rubidium barium antimonide RbBaSb (space group F4̄3m) by r2SCAN → net moment 0.0 μB per atom
barium yttrium bismuth oxide Ba₂YBiO₆ (space group R3̄) by r2SCAN → net moment 0.0 μB per atom